Simulation summary

ZrV3O8 in C2/m, monoclinic was studied in DFT-PBEsol, where its density of states within about 0.4 eV of the Fermi level equals 0.532 states/eV per atom, its spin polarisation near the Fermi level equals 88.64 % and its largest spin moment on one atom equals 1.044 μB.